Simulation summary

Cd4SO3 (space group P-43m) / r²SCAN+rVV10 (remark: doubtful: it includes the strain energy of another functional's geometry) / mixing energy relative to CdS and CdO in the F-43m structure: 42.41 meV atom⁻¹